crystal & case & method & remark & log10 of the upper limit to the rate constant in s⁻¹ at 300 °C in 100 Pa of N2 \\
\hline
the gas-phase reaction Sc(Me-amd)3 → Sc(Me-amd)2(CH3) + CH3NCNCH3 & Me-amd: N,N'-dimethylacetamidinate & transition-state theory on ωB97M-V//PBE0-D3(BJ) with Lindemann falloff & this method missed its lab check on main-group rates; the saddle lies below the separated products; a bond opens before this saddle, over an unknown barrier & -9.4 \\
the gas-phase reaction SiH3F → SiH2F + H & - & a collision-limit estimate on ωB97M(2)//PBE0-D3(BJ) with Lindemann falloff & not checked against measurements & -21.9 \\
gas-phase reaction Mo(CH2CHCHCH2)3 → Mo(CH2CHCHCH2)2 + CH2CHCHCH2 & - & a collision-limit estimate on ωB97M-V//PBE0-D3(BJ) with Lindemann falloff & not checked against measurements; unsure, as CCSD(T) disagrees; a ground state's spin is unsure; the products need a change of spin & 6.0 \\
the gas-phase reaction cyclo[CH(SiH3)CHCHCHCH] → cyclo[C(SiH3)CHCHCHCH] + H & - & a collision-limit estimate on CCSD(T)//PBE0-D3(BJ) with Lindemann falloff & not checked against measurements & -14.7 \\
gas-phase reaction Al(Me-amd)I2 → AlI2 + Me-amd & Me-amd: N,N'-dimethylacetamidinate & a collision-limit estimate on PBE0-D3(BJ) with Lindemann falloff & not checked against measurements & -23.8 \\
the gas-phase reaction Al(C2H5)2(MeCp) → Al(C2H5)(MeCp) + C2H5 & - & a collision-limit estimate on ωB97M-V//PBE0-D3(BJ) with Lindemann falloff & not checked against measurements & -7.7 \\
gas-phase reaction Ru(chd)(CO)3 → Ru(CO)3 + chd & chd: 1,3-cyclohexadiene & a collision-limit estimate on PBE0-D3(BJ) with Lindemann falloff & not checked against measurements & -3.8 \\
the gas-phase reaction SiBr3CH3 → SiBr2CH3 + Br & - & a collision-limit estimate on ωB97M-V//PBE0-D3(BJ) with Lindemann falloff & not checked against measurements & -17.3 \\
gas-phase reaction RhF4 → RhF3 + F & - & a collision-limit estimate on ωB97M(2)//PBE0-D3(BJ) with Lindemann falloff & not checked against measurements & -9.4 \\
gas-phase reaction AlH(N(CH3)2)2 → AlH(N(CH3)2) + N(CH3)2 & - & a collision-limit estimate on CCSD(T)//PBE0-D3(BJ) with Lindemann falloff & not checked against measurements & -15.4 \\
gas-phase reaction MoOF → MoF + O & - & a collision-limit estimate on CCSD(T)//PBE0-D3(BJ) with Lindemann falloff & not checked against measurements & -47.9 \\
gas-phase reaction TiI4 → TiI3 + I & - & a collision-limit estimate on ωB97M-V//PBE0-D3(BJ) with Lindemann falloff & not checked against measurements; unsure, as CCSD(T) disagrees & -2.7 \\